compound & symmetry & system & theory & result \\
\hline
Zr4AsSe3S2 & C2/m, No. 12 & - & DFT (r2SCAN) & average volume per atom 23.0 Å³ per atom \\
TiSnS3Se & Cm & sheet, 1 layer & rVV10 & E_f -0.75 eV/atom \\